DFT results

At the r2SCAN+rVV10 level, the (100) facet of CdCu2SeSnTe3 in Cm (remark: may be polar) shows a surface energy of 0.50 J/m².
At the r²SCAN level, LaIn4 in Imma shows an energy of formation of -0.48 eV per atom.
According to r²SCAN, MgZrN2 in I41/amd has a net moment of 0.00 μB per atom.
According to r²SCAN, Y2Fe2Si2B in C2/m has a net moment of 0.00 μB per atom.
At the r²SCAN level, N2ScZr in R-3m (spin-orbit: if heavy) shows a phonon-limited resistivity at 300 K along the best direction in r2SCAN, with any correction for spin-orbit coupling of 12.97 μΩ cm, a ratio of the highest to the lowest resistivity by direction in r2SCAN, with any correction for spin-orbit coupling of 1.08, a phonon-limited resistivity at 77 K by Ziman's formula in r2SCAN, with any correction for spin-orbit coupling of 0.72 μΩ cm, a rise of the phonon-limited resistivity with temperature at 300 K in r2SCAN, with any correction for spin-orbit coupling of 0.476 % per K, a Drude lifetime of the electrons at 300 K in r2SCAN, with any correction for spin-orbit coupling of 8.6 fs and a plasma energy in r2SCAN, with any correction for spin-orbit coupling of 6.55 eV.
According to harmonic phonons in HSE06 (with PBEsol+U's Born charges), perovskite O3ScV has a root-mean-square displacement of V along one axis at 298 K by HSE06 of 0.057 Å and a mean frequency of V's vibrations by HSE06 of 313 cm⁻¹.
At the r²SCAN level, IrNiO4 in Cmmm shows a net moment of 0.00 μB per atom.
At the HSEsol level, ordered Mg0.5Cd0.5O in R-3m shows a computed least direct gap of 3.52 eV, a computed band gap with spin-orbit coupling of 3.02 eV, a density of 6.44 g/cm³ and an energy above competing phases of 56 meV/atom.
At the HSE level, Ag3P11 in Cm shows a computed band gap of 1.44 eV.
At the r2SCAN with the gap of HSE06, with independent particles level, LaMgO6SrTa in P2_1 shows a highest principal long-wave refractive index of 2.00 and an energy of the single oscillator that stands for its dispersion of 10.0 eV.
According to Meep, on r2SCAN, LaRuSi3 in I4mm has a wire-grid extinction ratio at 365 nm of 27.9 dB and a wire-grid transmittance at 365 nm of 65 %.
According to r²SCAN, BiMn2O5 in Pbam has a gain of a non-collinear order over the lowest collinear one of 0.0 meV per magnetic atom, a gain of a non-collinear order with the crystal held of 0.0 meV per magnetic atom, a gain of a non-coplanar order over the lowest flat or collinear one of 0.0 meV per magnetic atom, a gain of the lowest order found, collinear or not, over the try's own of 0.0 meV per magnetic atom, a net moment per magnetic atom with spins free to turn of 0.00 μB and a magnetisation with spins free to turn of 0.00 T.
According to AMSET without the carriers' screening of phonons (r2SCAN's bands fitted to HSE06's, with spin-orbit coupling), ordered KTe0.5Se1.5 in P2_1/c has a mobility of holes at 300 K by AMSET of 1 cm²/(V s), a peak power factor with holes at 300 K by AMSET of 0.4 μW/(cm K²), a Seebeck coefficient with 10¹⁹ holes per cm³ at 300 K by AMSET of 391 μV/K, a peak figure of merit with holes at 300 K for an assumed lattice of 0.01, a mobility of holes at 300 K by AMSET along the second-best axis of 1 cm²/(V s) and a rate at which polar phonons scatter holes in the pure crystal at 300 K of 366.8 per ps.
According to r²SCAN, O4ScY in Cm has a lattice thermal conductivity in its best direction at 300 K by the Boltzmann equation in r2SCAN of 13.73 W/(m K).
When GeS2 (phase not stated) is measured, the band gap is 3.4 eV. At the HSE06+D3 level, GeS2 in Ibam shows a computed band gap of 2.93 eV.
According to r2SCAN+rVV10, from the Fermi surface, Cu2Nb3 in I4/mmm has a mean plasma frequency of 4.99 eV.
According to r2SCAN+rVV10, AuSi in Imma has an energy of formation of 0.12 eV per atom.
At the r²SCAN level, In2O6SnZn in R3 shows an electronic permittivity by r2SCAN of 4.36.
According to DFT-LDA, pilsenite (Bi4Te3) has a net moment of 0.00 μB per atom.
According to HSE06 with spin-orbit coupling where it matters, over all directions, YInSe2 in R-3m has a mean electron mass of 0.81 electron masses.
According to r²SCAN, AsOYZn in P4/nmm has a lattice thermal conductivity along a at 300 K by the Boltzmann equation in r2SCAN of 6.56 W/(m K), a lattice thermal conductivity along b at 300 K by the Boltzmann equation in r2SCAN of 6.56 W/(m K), a lattice thermal conductivity along c at 300 K by the Boltzmann equation in r2SCAN of 3.04 W/(m K), a free path beyond which half of the heat is carried at 300 K by the Boltzmann equation in r2SCAN of 15.5 nm, a mean lattice thermal conductivity with one isotope of each element at 300 K by the Boltzmann equation in r2SCAN of 5.42 W/(m K) and a share of the heat-carrying phonons' scattering that is by four-phonon collisions at 300 K by the Boltzmann equation in r2SCAN of 7.5 %.
At the r²SCAN level, Ca2NO3P in Pnma shows a density of 3.33 g/cm³, an energy above competing phases of -13 meV/atom and a cohesive energy of 5.63 eV/atom.
According to G0W0 from r2SCAN, MAX-phase GaNV2 has a lifetime of electrons at 2 eV by G0W0 of 2.6 fs, an inelastic mean free path of electrons at 2 eV by G0W0 of 0.47 nm, an inelastic mean free path of electrons at 5 eV by G0W0 of 0.6 nm, a lifetime of holes at 2 eV by G0W0 of 4.2 fs and an inelastic mean free path of holes at 2 eV by G0W0 of 1.1 nm.
At the r²SCAN level, Au4CaSi2 in Cmmm shows an energy of formation of -0.42 eV per atom.